Calculated properties

1. amorphous SiO<sub>2</sub> with 4.1 OH/nm², band of the bend of OH bonded to Si (the higher in wavenumber of 2 such; one mode per cell) at the reacting site after the step O-H* + Si(nPr)(OMe)3 → O-Si(OMe)3* + C3H8, 1.5 nm² cell: PBEsol (remark: not checked against measurements; one small patch, and a learned potential made the glass; the product may have lower forms; rough, from few k-points) in-plane IR intensity per cell (x + y) 200 km/mol
2. β-Si<sub>3</sub>N<sub>4</sub>(0001) with 6.0 NH<sub>2</sub>/nm² and 6.0 NH/nm², band of the Si-N stretch of NH2 bonded to Hf and Si (the lower in wavenumber of 2 such; one mode per cell) at the reacting site after the step N-H* + N-HfCl3* → (N)2HfCl2* + HCl (earlier: HfCl4 binds at N-H and loses Cl as HCl), 1.5 nm² cell: PBEsol (remark: not checked against measurements; another conformer than in r2SCAN+rVV10; the product may have lower forms; less sure, as it couples to atoms that were held; rough, from few k-points) in-plane IR intensity per cell (x + y) 180 km/mol
3. hydroxylated (-111) surface of monoclinic HfO<sub>2</sub> with 2.3 terminal OH/nm² and 2.3 bridging OH/nm², band of the bend of OH bonded to two Hf (the 2nd highest in wavenumber of 3 such; one mode per cell) at the reacting site after the step O-H* + HfBr4 → O-HfBr3* + HBr, 1.3 nm² cell: PBEsol (remark: not checked against measurements; the product may have lower forms) IR band intensity per simulation cell (electric field along the surface normal) 11 km/mol
4. bare (111)-oriented Ir, band of the bend of CH bonded to two C, Ir and Pt (mixed with the C-C stretch of CH bonded to two C and Pt; C-C stretch of CH2 bonded to C and Ir; the 3rd highest in wavenumber of 5 such; one mode per cell) at the reacting site after the step Pt(MeCp)Me3 → C9H15Pt* + H* (Pt(MeCp)Me3 dissociates at a C-H bond of the ring's methyl), 1.0 nm² cell: rev-vdW-DF2 (remark: not checked against measurements; the product may have lower forms) IR band intensity per simulation cell (electric field along the surface normal) 0.5 km/mol
5. bare (110)-oriented Mo, band of the C-H stretch of CH3 bonded to Ga and Mo (the lower in wavenumber of 2 such; one mode per cell) at the reacting site after the step GaMe3 → GaMe2* + Me*, 1.1 nm² cell: r2SCAN+rVV10 (remark: not checked against measurements; the product may have lower forms) IR band intensity per simulation cell (electric field along the surface normal) 0.7 km/mol
6. bare W(110), band of the rock of CH3 bonded to C (mixed with the twist of CH2 bonded to C and S; the higher in wavenumber of 2 such; one mode per cell) at the reacting site after the step EtSH → SEt* + H* (EtSH dissociates at a bond to H), 1.1 nm² cell: r2SCAN+rVV10 (remark: not checked against measurements; the product may have lower forms) IR band intensity per simulation cell (electric field along the surface normal) 0.4 km/mol
7. otherwise H-passivated Si(001)-(2×1) surface, band of the Ge-N stretch of NH2 bonded to Ge (mixed with the wag of NH2 bonded to Ge; one mode per cell) at the reacting site after the step NH3(g) → NH2* + H* (at the two atoms of one dimer (bare Ge and bare Ge)), 2.4 nm² cell: r2SCAN+rVV10 (remark: not checked against measurements; the product may have lower forms) IR band intensity per simulation cell (electric field along the surface normal) 0.4 km/mol
8. bare Ru(0001), band of the symmetric Ru-C stretch of CH3 bonded to three Ru (one mode per cell) at the reacting site after the step NMe2* → NMe* + CH3* (earlier: NMe2 is adsorbed alone), 1.0 nm² cell: r2SCAN+rVV10 (remark: not checked against measurements; the product may have lower forms) IR band intensity per simulation cell (electric field along the surface normal) 0.3 km/mol
9. H/Si<sub>0.5</sub>Ge<sub>0.5</sub>(100)-(2×1) with two H per dimer (one on each atom), band of the C-C stretch of CH3 bonded to C (mixed with the N-C stretch of CH2 bonded to C and N; the lower in wavenumber of 2 such; 2 modes per cell) at the reacting site after the step Si-H* + Hf(NEtMe)4 → Si-Hf(NEtMe)3* + HNEtMe, 1.2 nm² cell: r2SCAN+rVV10 (remark: not checked against measurements; one random arrangement of the alloy; the product may have lower forms) IR band intensity per simulation cell (electric field along the surface normal) 5.2 km/mol
10. amorphous InGaZnO<sub>4</sub> with 6.9 OH/nm², band of the Ga-O stretch of OH bonded to Ga (the higher in wavenumber of 2 such; one mode per cell) at the reacting site before the step O-H* + AlMe3 → O-AlMe2* + CH4, 1.2 nm² cell: rev-vdW-DF2 (remark: not checked against measurements; one small patch, and a learned potential made the glass) IR band intensity per simulation cell (electric field along the surface normal) 14 km/mol
11. pristine hexagonal La<sub>2</sub>O<sub>3</sub>(0001), band of the antisymmetric C-H stretch of CH3 bonded to Si (the lower in wavenumber of 2 such; 5 modes per cell) at the reacting site after the step SiMe3(NMe2) → SiMe3* + NMe2*, 1.2 nm² cell: r2SCAN+rVV10 (remark: not checked against measurements; the product may have lower forms) IR band intensity per simulation cell (electric field along the surface normal) 13 km/mol
12. clean Ge(001)-2×1, band of the Ge-B stretch of BH2 bonded to two Ge (the lower in wavenumber of 2 such; one mode per cell) at the reacting site after the step BH3(g) → BH2* + H* (at the two atoms of one dimer (bare Ge and bare Ge)), 2.6 nm² cell: rev-vdW-DF2 (remark: not checked against measurements; other bonds also changed, which the equation doesn't show; the product may have lower forms) IR band intensity per simulation cell (electric field along the surface normal) 0.2 km/mol